Q: What does DD-PBE0 give for a single N-for-O substitution in a low-density model of amorphous InGaZnO4 at 4.75 g/cm³ (averaged over sites) (remark: a learned potential made the glass; not checked against measurements, and a related check on crystals missed; the sites that gave a value needn't be typical)?
A: The reaction energy for filling the oxygen vacancy with ½N2 (charge state +2 → -1, Fermi level at the CBM, negative if favorable) is -2.30 eV.